[CCSD(T)//ωB97X-D3(BJ)] the gas-phase dissociation InHEt2 → InHEt + C2H5 (remark: not checked against measurements): bond dissociation energy (BDE) at 0 K = 2.50 eV
[PBE0-D3(BJ)//ωB97X-D3(BJ)] dissociative ionization of gaseous SiClBr2 into SiBr2 + Cl⁺ + 2 e⁻ by electron impact (remark: not checked against measurements): Eth (thermochemical, 0 K) = 15.98 eV
[rev-vdW-DF2] an adlayer of CH3C on Al-terminated γ-TiAl(110), 1.37 nm² cell (remark: not checked against measurements): mean energy of formation per adsorbate from CH4(g) and H2(g) at 0.7 per nm² = 1.45 eV, mean energy of formation per adsorbate from CH4(g) and H2(g) at 2.9 per nm² = 1.44 eV, mean energy of formation per adsorbate from CH4(g) and H2(g) at 4.4 per nm² = 1.60 eV, mean energy of formation per adsorbate from CH4(g) and H2(g) at 5.8 per nm² = 1.76 eV, mean energy of formation per adsorbate from CH4(g) and H2(g) at 7.3 per nm² = 1.89 eV
[r2SCAN+rVV10] amorphous SiO2 with 4.1 OH per 100 Å² of surface, reaction Ru(chd)(CO)3 → Ru(chd)(CO)2* + CO (Ru(chd)(CO)3 = tricarbonyl(1,3-cyclohexadiene)ruthenium) at a full inhibitor layer of acetic acid (bound by AcOH + OH* → C2H3O2* + H2O; 3.4 per nm²), slab cell with a surface area of 1.45 nm² (remark: one patch of a glass that a learned potential made; the slab has a lower form): TS bond length of the reacting Ru–O pair = 3.17 Å, TS bond length of the reacting Ru–C pair = 3.77 Å